DFT results

With r2SCAN, we obtain for InAuNb6 [P4/mmm] a surface energy γ of the lowest-energy face in its most stable termination of 0.91 J/m² and a work function Φ for the most stable facet and termination of 3.77 eV. With r2SCAN, we obtain for Sc2O [I41/amd] a surface energy γ of the lowest-energy face in its most stable termination of 1.20 J/m² and a work function Φ for the most stable facet and termination of 3.08 eV. Calculations on MnFeSn4 [I422] with r2SCAN yield a surface energy γ of the lowest-energy face in its most stable termination of 0.57 J/m² and a work function Φ for the most stable facet and termination of 4.48 eV. With r²SCAN+rVV10, we obtain for La11Rh4In9 [Cmmm] a surface energy γ of the lowest-energy face in its most stable termination of 0.90 J/m² and a work function Φ for the most stable facet and termination of 2.92 eV. With r2SCAN, we obtain for ZrHfC2 [R-3m] a surface energy γ of the lowest-energy face in its most stable termination of 1.79 J/m² and a work function Φ for the most stable facet and termination of 4.07 eV. With r2SCAN, we obtain for ZrSe [P4/nmm] a surface energy γ of the lowest-energy face in its most stable termination of 0.14 J/m² and a work function Φ for the most stable facet and termination of 3.52 eV. Calculations on Rh2RbSb2 [I4/mmm] with r²SCAN+rVV10 yield a surface energy γ of the lowest-energy face in its most stable termination of 0.36 J/m² and a work function Φ for the most stable facet and termination of 2.45 eV. Calculations on Rh4Sc3Si4 [Immm] with r2SCAN yield a surface energy γ of the lowest-energy face in its most stable termination of 1.57 J/m² and a work function Φ for the most stable facet and termination of 4.27 eV. With r²SCAN+rVV10, we obtain for BiGdSr [P4/nmm] a surface energy γ of the lowest-energy face in its most stable termination of 0.47 J/m² and a work function Φ for the most stable facet and termination of 2.25 eV. With r²SCAN+rVV10, we obtain for Y6Fe2In [Immm] a surface energy γ of the lowest-energy face in its most stable termination of 1.08 J/m² and a work function Φ for the most stable facet and termination of 3.26 eV. With r²SCAN+rVV10, we obtain for IrMnY [Imma] a surface energy γ of the lowest-energy face in its most stable termination of 1.39 J/m² and a work function Φ for the most stable facet and termination of 3.14 eV. Calculations on Ba4O3 [R-3m] with r²SCAN+rVV10 yield a surface energy γ of the lowest-energy face in its most stable termination of 0.55 J/m² and a work function Φ for the most stable facet and termination of 3.52 eV.